compound & symmetry & system & functional & remark & result & lab value \\
\hline
MgLa2Au3Ga4 & P-4m2 & neutral missing La atom, 30-atom supercell, referenced to the pure elements & PET-OMat-S (machine-learned potential) & - & defect formation energy 3.45 eV & - \\
ordered In0.5Ga0.25Al0.25P & Pm & neutral missing Al atom (site 2 of 2), periodic cell with 32 atoms & HLE17 & - & calculated gap between filled and empty levels 0.000 eV & - \\
ordered Ba0.5Ca0.5Au & Fm-3m & (110) facet, d_slab = 5.3 Å & HSE06 hybrid DFT & doubtful & density of states within about 0.2 eV of the Fermi level 0.493 states/eV per atom & - \\
ordered W0.875Mo0.125N & P2 & neutral missing W atom (site 3 of 4), 32-atom supercell, referenced to the pure elements & optPBE-vdW & doubtful: it includes the strain energy of another functional's geometry & defect formation energy -2.80 eV & - \\
WSSe & Pm & sheet, 1 layer & DFT-LDA & - & hole mass (harmonic mean over directions) 0.441 m_e & - \\
KScSe2 & R-3m & (11-20) facet, d_slab = 3.9 Å & HISS & - & calculated band gap 3.75 eV & - \\
YPd9In2 & P4/mmm & neutral Pd vacancy (site 2 of 4), 24-atom cell & r²SCAN+SOC & - & density of states within about 0.4 eV of the Fermi level 0.574 states/eV per atom & - \\
Sc4Ru2PdGa & R-3m & (11-20) facet, d_slab = 6.8 Å & r2SCAN meta-GGA & - & mean distance to the nearest neighbour 2.707 Å; distance between the film's outermost nuclei 4.738 Å; shortest distance between two atoms 2.584 Å & - \\
alpha-LiAlO2 & R-3m & - & GW (G0W0 from PBE) & - & calculated band gap 9.14 eV & - \\
WMo2S5Te & Cm & sheet, 2 layers & HSE06+D3(BJ) & - & calculated band gap 1.16 eV & - \\
α-NaFeO2-type KCeS2 & - & La substitutional on Ce, on 1 of 7 sublattice sites & HSE06 hybrid DFT & - & calculated gap between filled and empty levels 2.691 eV; net spin moment of the cell 6 μB; largest spin moment on one atom 0.980 μB & - \\
ZrVSb & - & (100) film, about 8 Å thick (on the ordered crystal's own axes), with P for the outermost Sb & DFT (PBEsol) & doubtful & mean distance to the nearest neighbour 2.613 Å; height between the outermost atoms 5.530 Å; distance from a replaced site to the nearest atom of the rest of the film 2.474 Å & - \\
MnNiCu2 & I4/mmm & - & MACE-MPA-0 (machine-learned potential) & - & lowest optical phonon at the zone centre (negative if imaginary) 163.7 cm⁻¹ & - \\
LiLuC2O6 & R-3 & Ti substitutional on Lu, on 1 of 4 sublattice sites & r2SCAN meta-GGA & - & lattice constant a 4.764 Å; lattice constant c 15.51 Å; mean distance from the doped site to its 6 nearest neighbours 2.075 Å; change in volume per atom -2.088 % & - \\
CaRhAsF & P4/nmm & (100) surface, 10.0 Å film & r2SCAN meta-GGA & - & mean distance to the nearest neighbour 2.340 Å; distance between the film's outermost nuclei 8.599 Å; shortest distance between two atoms 2.302 Å & - \\
MgScPt4Si2 & Amm2 & - & r²SCAN+SOC & - & density of states within about 0.4 eV of the Fermi level 0.286 states/eV per atom & - \\
BaIr2B2 & I4/mmm & (101) facet, d_slab = 11.1 Å & rSCAN & - & calculated band gap 0.00 eV & - \\
RuCoNi2 & P-6m2 & (11-20) facet, d_slab = 5.1 Å & BEEF-vdW & - & work function 4.70 eV & - \\
ordered Ga0.75Al0.25P0.75Sb0.25 & P3m1 & Ge substitutional on Ga (site 2 of 6), on 1 of 18 sublattice sites & HSE06 hybrid DFT & - & calculated gap between filled and empty levels 0.000 eV & - \\
MgYPt2 & Fm-3m & (110) facet, d_slab = 4.7 Å & DFT (PBEsol) & - & surface energy 1.10 J/m2 & - \\
ZrIrIn5 & P4/mmm & Hf substituting for Zr, 1 in 4 & r²SCAN-L & doubtful: it includes the strain energy of another functional's geometry & substitution energy 0.72 eV & - \\
Ti3V3C5N & P4/mmm & neutral C vacancy (site 1 of 3), 48-atom cell, from the pure elements & r2SCAN meta-GGA & doubtful & defect formation energy 0.36 eV & - \\
SiC & P3m1 & Rh substitutional on Si (site 5 of 5), on 1 of 20 sublattice sites & DD-PBE0 & doubtful & calculated widest gap near the Fermi level 0.821 eV; net spin moment of the cell 0.986 μB; largest spin moment on one atom 0.475 μB & undoped SiC (4H, P63mc): band gap = 3.26 eV (indirect) \\
Ba2GaBi5 & I4mm & Sb substitutional on Bi (12-fold site), on 1 of 20 sublattice sites & r2SCAN meta-GGA & doubtful & density of states within about 0.4 eV of the Fermi level 0.432 states/eV per atom & - \\
BaMgGa & P4/nmm & Si substitutional on Ga, on 1 of 8 sublattice sites & DFT (PBEsol) & - & substitution energy -0.22 eV & - \\
Hf2ZrTaS8 & C2/m & - & r²SCAN+D3(BJ) & - & lattice constant a 11.75 Å; lattice constant b 7.130 Å; lattice constant c 8.520 Å; density 5.685 g/cm³; mean distance to the nearest neighbour 2.498 Å; β of the conventional cell 133.5 ° & - \\
CuC4N2H4Cl2 & - & sheet & HSEsol & - & electron affinity 3.84 eV & - \\
La3P2S & P-3m1 & (11-20) surface, 8.4 Å film & MACE-MPA-0 (machine-learned potential) & - & surface energy 1.11 J/m2 & - \\
Ta6Mo & I4/mmm & (101) facet, d_slab = 9.6 Å & optPBE-vdW & - & calculated band gap 0.00 eV & - \\
MgCdZn4S6 & R3 & Ga substitutional on Cd, on 1 of 4 sublattice sites & r²SCAN+D4 & doubtful: the moment doesn't fit the electron count, so bands are partly filled on this k-mesh & net spin moment of the cell 0.750 μB; largest spin moment on one atom 0.212 μB & - \\
InAt3 & C2/m & Mg substitutional on In, on 1 of 8 sublattice sites & optB88-vdW & doubtful: it includes the strain energy of another functional's geometry & substitution energy -0.65 eV & - \\
MgCd2SSe2 & P3m1 & (11-20) facet, d_slab = 9.7 Å & HSE06 hybrid DFT & - & calculated smallest direct gap 0.819 eV & - \\